Calculated properties

Formula & Method & d$_{reactant}$(W-H), leaving ligand [Å] & Total Wiberg-Mayer bond index to the leaving ligand & Compliance-based force constant of the bond that breaks [N/m] & Bader charge of the leaving ligand in the reactant [e] & Electronic dissociation energy to unrelaxed fragments [kJ mol⁻¹] \\
\hline
gas-phase reaction W(NtBu)2H2 → W(NtBu)2H + H & PBE0-D3(BJ) & 1.733 & 0.78 & 213 & -0.43 & 348 \\